{"compound": "SiNH6F", "space_group": "R3m", "system": "at 1 gigapascals", "method": "rev-vdW-DF2", "mean atomic volume [Å³/atom]": 9.6}
{"compound": "HfW4Si3C8", "space_group": "P3m1", "system": "biaxial ε∥ = +3%, (0001) plane", "method": "PBEsol", "mean atomic volume [Å³/atom]": 12.6}